Calculated properties

Y8Ge3SbTe4 [R-3m], neutral N interstitial, 32-atom cell, from the pure elements | LDA (remark: doubtful: it includes the strain energy of another functional's geometry) | defect formation energy: -1.16 eV
Cs2PbPdCl6 [No. 225], neutral chlorine vacancy, 40-atom cell, μi = μi(pure element) | HSE06 (remark: doubtful: it includes the strain energy of another functional's geometry) | defect formation energy: 0.56 eV
CuAlSe2 [No. 84], neutral antisite aluminum on the selenium sublattice, 32-atom cell, μi = μi(pure element) | HSE06 (remark: doubtful: it includes the strain energy of another functional's geometry) | defect formation energy: 4.16 eV
CaPtAs [No. 187], neutral antisite platinum on the arsenic sublattice, 24-atom cell, μi = μi(pure element) | r²SCAN | defect formation energy: 1.68 eV
In4GaAs3Sb2 [Cm], neutral In vacancy (site 4 of 4), 30-atom cell, from the pure elements | optPBE-vdW (remark: doubtful: it includes the strain energy of another functional's geometry) | defect formation energy: 2.04 eV
Ag9Cu3Sn4 [No. 6], neutral hydrogen interstitial defect, 32-atom cell, μi = μi(pure element) | PBEsol | defect formation energy: 0.56 eV
Nb4AlB [No. 124], neutral niobium vacancy, 24-atom cell, μi = μi(pure element) | LDA (remark: doubtful: it includes the strain energy of another functional's geometry) | defect formation energy: 4.36 eV
SnSi7C2Ge6 [Imm2], neutral Si-on-Ge antisite (site 1 of 3), 32-atom cell, from the pure elements | HSE06 (remark: doubtful: it includes the strain energy of another functional's geometry) | defect formation energy: -0.12 eV
AgCuTl2Cl6 [No. 139], neutral chlorine vacancy (site 2 of 2), 30-atom cell, μi = μi(pure element) | HSE06 (remark: doubtful: it includes the strain energy of another functional's geometry) | defect formation energy: 0.76 eV
ZrS2Br2, neutral sulfur vacancy (site 2 of 2) in a sheet, 30-atom cell, μi = μi(pure element) | SevenNet-l3i5+D3(BJ) (machine-learned potential) | defect formation energy: 0.61 eV
SrRu2GeAs [No. 107], neutral strontium vacancy, 25-atom cell, μi = μi(pure element) | rev-vdW-DF2 (remark: doubtful: it includes the strain energy of another functional's geometry) | defect formation energy: 3.76 eV
Cs2NaTlF6 [No. 225], neutral sodium interstitial, 40-atom cell, μi = μi(pure element) | PBEsol (remark: doubtful) | defect formation energy: -0.11 eV
Sc5CuZn4 [P4/mmm], neutral Cu-on-Sc antisite (site 3 of 3), 40-atom cell, from the pure elements | r2SCAN+rVV10 | defect formation energy: 1.17 eV
K2NiPbN6O12 [No. 202], neutral nitrogen vacancy, 44-atom cell, μi = μi(pure element) | r2SCAN+rVV10 | defect formation energy: 1.37 eV
SrB2PbO6 [No. 148], neutral oxygen vacancy, 40-atom cell, μi = μi(pure element) | MACE-MPA-0 (machine-learned potential) | defect formation energy: 2.75 eV
Ta5VC3 [No. 156], neutral tantalum vacancy (site 1 of 5), 36-atom cell, μi = μi(pure element) | PET-OMAD-S (machine-learned potential) | defect formation energy: 4.57 eV
Sc4GeSe3 [No. 139], neutral selenium vacancy (site 2 of 2), 32-atom cell, μi = μi(pure element) | HSE06 (remark: doubtful: it includes the strain energy of another functional's geometry) | defect formation energy: 4.21 eV
Pb2SSe [Pm], neutral Pb vacancy (site 1 of 6), 24-atom cell, from the pure elements | PET-OMat-S (machine-learned potential) | defect formation energy: 2.09 eV
NaHgF3 [No. 161], neutral antisite sodium on the mercury sublattice, 40-atom cell, μi = μi(pure element) | HSE06 (remark: doubtful: it includes the strain energy of another functional's geometry) | defect formation energy: -0.75 eV
Ba5Pd2Au [No. 69], neutral gold vacancy, 32-atom cell, μi = μi(pure element) | r²SCAN | defect formation energy: 1.91 eV
HfTi2Ge2 [P4/mbm], neutral C interstitial, 30-atom cell, from the pure elements | HSE06 (remark: doubtful: it includes the strain energy of another functional's geometry) | defect formation energy: 0.24 eV
RbTlIn2I4 [No. 10], neutral iodine vacancy (next to 3 In, 1 Rb and 2 Tl), 32-atom cell, μi = μi(pure element) | PBEsol | defect formation energy: 2.82 eV
PtCu2Al [P4/mmm], neutral Cu vacancy, 32-atom cell, from the pure elements | PBEsol | defect formation energy: 1.04 eV
GaAl6As6Sb [No. 8], neutral arsenic vacancy (site 3 of 6), 42-atom cell, μi = μi(pure element) | vdW-DF2 (remark: doubtful: it includes the strain energy of another functional's geometry) | defect formation energy: 3.33 eV